Simulation summary

ordered Sn0.125Si0.875 (P-43m), at the lattice parameters of Si7Ge / GFN1-xTB (tight binding) / theoretical band gap: 0.00 eV